Calculations on an O atom (bonded to 1 In and 3 Zn; 2.63 Å from the defect) at interstitial H (charge -1; as H on metal; nearest metals In at 1.9 Å, Zn at 2.1 Å, Ga at 2.1 Å, Zn at 2.3 Å and In at 3.1 Å) in InGaZnO4 in the amorphous phase with DFT-r2SCAN (remark: not checked against measurements; a learned potential made the glass; usually not the lowest form at this charge; without the cell's charged background, about 0.2 eV higher per unit of positive charge; with the core hole its sign may differ) yield an O 1s binding energy shift in the initial-state approximation, relative to the O mean in the pristine film of 0.10 eV and an initial-state chemical shift of the O 1s XPS binding energy from the same atom's defect-free value of -0.23 eV.